Computed values

Li2LuBiTe4 in P2/m
functional: optB88-vdW
hole effective mass (harmonic mean over directions): 0.281 m0

Nb3Ga2 in P4/mbm
functional: HSE06
remark: without LO-TO splitting
highest phonon wavenumber at q = 0 (without LO–TO splitting): 323 cm^-1

SrTaNO2 in P4mm
functional: HSE06
formation energy: -2.49 eV atom⁻¹

Cs2Y2MgCdSe6 in Amm2
functional: MS-B86bl
remark: doubtful: it includes the strain energy of another functional's geometry
formation energy: -1.52 eV atom⁻¹